optB88-vdW//rev-vdW-DF2 gives the reaction Rh(C2H4)2(acac)* → Rh(CH3C(O)CHC(CH2)O)(C2H4)2* + H* on Rh(111) precovered with 10.2 H per nm² (1.57 nm² cell, acac: acetylacetonate) (remark: the same calculation in rev-vdW-DF2 missed its lab check on clean surfaces' barriers; any barrier to entering the layer is left out) an energy of the transition state relative to the gas-phase reactant of -1.56 eV.

RPBE//rev-vdW-DF2 predicts that the reaction Ni(CH2CHCH2)(Cp)* → Ni(cyclo[CCHCHCHCH])(CH2CHCH2)* + H* on Ni/Si-terminated NiSi(111) precovered with 7.8 Ni per nm² (supercell area of 1.16 nm²) has an energy of the transition state relative to the gas-phase reactant of -0.72 eV.

RPBE//rev-vdW-DF2 gives dissociation of adsorbed HCOOH into adsorbed HCO and OH on Ir(111) with 1.9 ethylcyclopentadienyl (EtCp) per nm² already adsorbed (supercell area of 1.61 nm²) (remark: any barrier to entering the layer is left out) an energy of the transition state relative to the gas-phase reactant of 0.81 eV.

r2SCAN+rVV10//rev-vdW-DF2 gives H loss from adsorbed CH3OH to give CH2OH* and H* on Ru(0001) after preadsorption of 1.9 C5H5 per nm² (supercell area of 1.59 nm²) (remark: the same calculation in rev-vdW-DF2 missed its lab check on clean surfaces' barriers; any barrier to entering the layer is left out) an energy of the transition state relative to the gas-phase reactant of -0.05 eV.

optB88-vdW//rev-vdW-DF2 predicts that the dissociation of adsorbed Al(CH3)3 into adsorbed Al(CH3)2 and CH3 on I-precovered, Al-terminated θ-CuAl2(001) (6.8 I/nm²) (supercell area of 1.46 nm²) (remark: the same calculation in rev-vdW-DF2 missed its lab check on clean surfaces' barriers; the surface itself rearranges; the layer rearranges into a higher form than its reference, and a lower one may exist; any barrier to entering the layer is left out; only an estimate, as no saddle converged) has an energy of the transition state relative to the gas-phase reactant of 0.10 eV.

rev-vdW-DF2 predicts that the reaction CH3OH* → CH2OH* + H* on Mo(110) with 1.1 toluene per nm² preadsorbed (supercell area of 1.75 nm²) (remark: this method missed its lab check on clean surfaces' barriers; any barrier to entering the layer is left out) has an energy of the transition state relative to the gas-phase reactant of -0.07 eV.

optB88-vdW//rev-vdW-DF2 predicts that SiH3N(CH3)2* → N(CH3)2* + SiH3* on Si-terminated NiSi2(111) with 5.2 CH2CHCH2 nm⁻² preadsorbed (supercell area of 1.15 nm²) (remark: the same calculation in rev-vdW-DF2 missed its lab check on clean surfaces' barriers; the layer has a lower arrangement that the search missed; the barrier may be too high, as the path starts above the reactants' lowest state; the surface itself rearranges; the search may have missed a lower arrangement of the layer; the path may rise further; only an estimate, as no saddle converged) has an energy of the transition state relative to the gas-phase reactant of 1.88 eV.

rev-vdW-DF2 gives SiH3N(CH3)2(ads) → SiH2N(CH3)2(ads) + H(ads) on Me-amd-precovered (3.2 nm⁻²) Co/Si-terminated CoSi(100) (1.56 nm² cell, Me-amd: N,N'-dimethylacetamidinate) (remark: this method missed its lab check on clean surfaces' barriers; the layer has a lower arrangement that the search missed; any barrier to entering the layer is left out) an energy of the transition state relative to the gas-phase reactant of -0.32 eV.

RPBE//rev-vdW-DF2 predicts that HF* → F* + H* on IrAl(110) (Al/Ir-terminated) with 11.7 F/nm² preadsorbed (supercell area of 1.02 nm²) (remark: the layer has a lower arrangement that the search missed; the surface itself rearranges; counts from the reactant's rearranged layer; the top may be too high, as its layer is in a higher form than the reactant's; may include a further rebuilding of the surface; any barrier to entering the layer is left out) has an energy of the transition state relative to the gas-phase reactant of 0.58 eV.

optB88-vdW//rev-vdW-DF2 predicts that the reaction TiF4* → TiF3* + F* on Al-terminated γ-TiAl(110) precovered with 8.8 CH3 per nm² (supercell area of 1.37 nm²) (remark: the same calculation in rev-vdW-DF2 missed its lab check on clean surfaces' barriers; the layer has a lower arrangement that the search missed; the barrier may be too high, as the path starts above the reactants' lowest state; the surface itself rearranges; the layer rearranges into a higher form than its reference, and a lower one may exist; the search may have missed a lower arrangement of the layer; may include a further rebuilding of the surface; the layer is metastable; any barrier to entering the layer is left out) has an energy of the transition state relative to the gas-phase reactant of -0.33 eV.

optB88-vdW//rev-vdW-DF2 predicts that the reaction SiH3N(CH3)2* → SiH2N(CH3)2* + H* on Si-terminated TaSi2(10-12) precovered with 7.9 CH3 per nm² (1.53 nm² cell) (remark: the same calculation in rev-vdW-DF2 missed its lab check on clean surfaces' barriers; the layer has a lower arrangement that the search missed; the surface itself rearranges) has an energy of the transition state relative to the gas-phase reactant of 0.45 eV.

rev-vdW-DF2 predicts that the reaction Ru(dmbd)(CO)3* → Ru(dmbd)(CO)2* + CO* on Al-terminated RuAl(100) precovered with 14.9 Al per nm² (1.61 nm² cell, dmbd: 2,3-dimethylbutadiene) (remark: this method missed its lab check on clean surfaces' barriers; the saddle has no imaginary mode on a rigid slab; the surface itself rearranges; the layer is metastable; the saddle is mainly another motion than the bond's breaking) has an energy of the transition state relative to the gas-phase reactant of -1.32 eV and an energy of the transition state less that on the clean surface, both relative to the gas of -0.76 eV.

rev-vdW-DF2 gives SiH3Cl* → SiH2Cl* + H* on the Si-terminated NbSi2(10-12) surface with 3.9 N(CH3)2/nm² preadsorbed (supercell area of 1.53 nm²) (remark: this method missed its lab check on clean surfaces' barriers; the layer rearranges into a higher form than its reference, and a lower one may exist; any barrier to entering the layer is left out) an energy of the transition state relative to the gas-phase reactant of -0.19 eV.

r2SCAN+rVV10//rev-vdW-DF2 predicts that MoI4* → MoI3* + I* on the Si-terminated Mo3Si(110) surface with 3.7 N(CH3)2/nm² preadsorbed (supercell area of 1.35 nm²) (remark: the same calculation in rev-vdW-DF2 missed its lab check on clean surfaces' barriers; the barrier may be too high, as the path starts above the reactants' lowest state; the layer rearranges into a higher form than its reference, and a lower one may exist; the search may have missed a lower arrangement of the layer; any barrier to entering the layer is left out) has an energy of the transition state relative to the gas-phase reactant of -0.55 eV.

optB88-vdW//rev-vdW-DF2 gives SiH2I2(ads) → SiH2I(ads) + I(ads) on tetragonal WSi2(112) (Si termination, I precoverage 5.6 nm⁻²) (supercell area of 1.24 nm²) (remark: the same calculation in rev-vdW-DF2 missed its lab check on clean surfaces' barriers; the layer has a lower arrangement that the search missed; the surface itself rearranges; the layer rearranges into a higher form than its reference, and a lower one may exist; may include a further rebuilding of the surface) an energy of the transition state relative to the gas-phase reactant of 1.32 eV and an energy of the transition state less that on the clean surface, both relative to the gas of 1.81 eV.

optB88-vdW//rev-vdW-DF2 gives the reaction Ti(N(CH3)2)3(Cp)* → Ti(N(CH3)2)2(Cp)* + N(CH3)2* on Si/Ti-terminated C54-TiSi2(131) (axes a < b < c) (remark: the same calculation in rev-vdW-DF2 missed its lab check) an energy of the transition state relative to the gas-phase reactant of -1.19 eV.

RPBE//rev-vdW-DF2 gives the reaction Ni(CH2CHCH2)(Cp)* → Ni(CH2CHCH)(Cp)* + H* on Al/Ni-terminated NiAl(110) precovered with 3.0 (Cp) per nm² (supercell area of 1.64 nm²) (remark: the barrier may be too high, as the path starts above the reactants' lowest state) an energy of the transition state relative to the gas-phase reactant of 2.86 eV.

RPBE//rev-vdW-DF2 predicts that Ni(CH2CHCH2)2* → Ni(CH2CHCH2)(CH2CCH2)* + H* on the Ni-terminated (100) surface of δ-Ni2Si (b < a < c setting) with 8.6 SiCl/nm² preadsorbed (supercell area of 1.05 nm²) (remark: the layer has a lower arrangement that the search missed; the surface itself rearranges; the layer rearranges into a higher form than its reference, and a lower one may exist; the barrier may be too low, as DFT didn't follow the whole path) has an energy of the transition state relative to the gas-phase reactant of 6.42 eV.